Simulation summary

rev-vdW-DF2 gives the band of the O-C stretch of CH3 bonded to O (mixed with the Si-O stretch of O bonded to Hf and Si; the 3rd highest in wavenumber of 3 such; 2 modes per cell) at the reacting site before the step O-H* + O-Hf(OMe)3* → (O)2Hf(OMe)2* + MeOH (earlier: Hf(OMe)4 monomer binds at O-H and loses OMe as MeOH) on a-SiO$_2$ (4.1 OH/nm²) (simulation cell of 1.5 nm²) (remark: not checked against measurements; one small patch, and a learned potential made the glass) an infrared band strength per cell for out-of-plane polarisation of 350 km/mol.